Calculations on gaseous LaCp2Br (name: bromobis(cyclopentadienyl)lanthanum) with ωB97M-V//ωB97X-D3(BJ) yield a positive-ion energy change on relaxing from the neutral's geometry of -0.51 eV and an energy change on structural relaxation of the anion after vertical electron attachment of -0.10 eV.
With ωB97M-V//ωB97X-D3(BJ), we obtain for gaseous LaPhCl2 (name: dichloro(phenyl)lanthanum) an E(cation, rearranged minimum) − E(cation, neutral geometry) of -1.50 eV and an energy of the rearranged anion minimum relative to the vertically formed anion of -0.11 eV.
Calculations on gaseous VCpF (name: (cyclopentadienyl)fluorovanadium) with ωB97M-V//ωB97X-D3(BJ) yield a positive-ion energy change on relaxing from the neutral's geometry of -0.20 eV.
With ωB97M-V//ωB97X-D3(BJ), we obtain for gaseous Sc(SMe)3 (name: tris(methanethiolato)scandium) an E(cation, rearranged minimum) − E(cation, neutral geometry) of -0.77 eV and an energy change on structural relaxation of the anion after vertical electron attachment of -0.36 eV.